DFT results

GGA-PBEsol gives W5GeSi2 (#46) ((100) plane strained biaxially by -1.2%) a strain energy of 7.289 meV atom⁻¹ and a mean in-plane stress (negative in compression) of -6.425 GPa.
revPBE predicts that NaBeAs (P63/mmc) has a calculated bandgap of 1.32 eV.